DFT results

[PBE+D3(BJ)] HfSSe (P3m1), neutral Hf vacancy, under +1.5% of biaxial strain in the (0001) plane, 27-atom cell, from the pure elements: ΔEf = 7.10 eV
[PET-OMAD-S (machine-learned potential)] Cd4SSe2Te (Pm), neutral Cd interstitial, under -1% of biaxial strain in the (001) plane (on the ordered crystal's own axes), 32-atom cell, from the pure elements: ΔEf = 1.61 eV
[PET-OMAD-S (machine-learned potential)] AuCu3-type YIn3 (Pm-3m), neutral In-on-Y antisite, 32-atom cell, In-rich: ΔEf = 0.69 eV
[PET-OMat-S+D3(BJ) (machine-learned potential)] YSc₅In₂N₈ (R3m), neutral indium vacancy (site 2 of 2), supercell size: 48 atoms, reference: pure elements: ΔEf = 4.77 eV
[rev-vdW-DF2] TiSnS2Se2 (P3m1), neutral Se vacancy (site 1 of 2), 24-atom cell, from the pure elements (remark: doubtful: it includes the strain energy of another functional's geometry): ΔEf = 2.72 eV
[vdW-DF-cx] KMo₃Se₃ (P6₃/m), neutral molybdenum vacancy, supercell size: 28 atoms, reference: pure elements (remark: doubtful: it includes the strain energy of another functional's geometry): ΔEf = 2.32 eV
[SevenNet-0 (machine-learned potential)] Sc₂BiAlO₆ (R3), neutral scandium vacancy (site 1 of 2), supercell size: 40 atoms, reference: pure elements: ΔEf = 9.29 eV
[PET-OMat-S (machine-learned potential)] SnSi₇C₈ (Pm), neutral silicon vacancy (site 7 of 7), supercell size: 32 atoms, reference: pure elements: ΔEf = 6.94 eV